DFT results

aluminum nitride, complex of a Sc substitutional on Al and a Be substitutional on Al, charge +1, spin 1, about C1 symmetry, nucleus: Be with 3 N at 1.67 to 1.71 Å, part of the defect, 2.57 Å from the atom with the most spin / HSE06 / principal ⁹Be hyperfine value (smallest in size): 3.13 MHz / principal ⁹Be hyperfine value (middle in size): 4.11 MHz / principal ⁹Be hyperfine value (largest in size): 4.36 MHz
Nb(110) with 7.3 F/nm² on the terrace, etch step *NbOF + *F → NbOF2(g) (the Nb is an adatom, and takes F from the terrace), 1.23 nm² cell / transition-state theory on r2SCAN+rVV10 (remark: not checked against measurements; a higher saddle may lie on the way; a structure isn't fully relaxed; its electronic state is in doubt; the products lie above the transition state) / log10 of the rate constant of crossing the barrier in s⁻¹ (25 °C): 3.7 / log10 of the rate constant of crossing the barrier in s⁻¹ (250 °C): 8.0 / log10 of the rate constant of crossing the barrier in s⁻¹ (600 °C): 10.3